First-principles data

activated complex in the gas-phase protolytic reaction between Ti(NH2)Br3 and NH3 that yields Ti(NH2)2Br2 and HBr, on the singlet potential energy surface by ωB97X-D3(BJ) => length of the Ti-Br bond being cleaved 3.80 Å, breaking-bond Ti-Br MBO 0.09, length of the H-N bond being cleaved 1.44 Å, breaking-bond H-N MBO 0.27, Ti-N distance (forming bond) 1.95 Å, Ti–N Mayer bond order (forming bond) 0.94
post-reaction complex of the ligand exchange Ti(CH3)Br3 + Al(CH3)3 → Ti(CH3)2Br2 + Al(CH3)2Br in the gas phase, 2S+1 = 1 by ωB97X-D3(BJ) => length of the Ti–Br bond that is cleaved in the reaction 2.63 Å, Mayer bond index of the Ti-Br bond that the reaction cleaves 0.58, length of the Al–C bond that is cleaved in the reaction 4.29 Å, Mayer bond index of the Al-C bond that the reaction cleaves 0.00, separation of the titanium and carbon atoms between which the reaction forms a bond 2.03 Å, Mayer bond order of the Ti–C bond formed in the reaction 1.22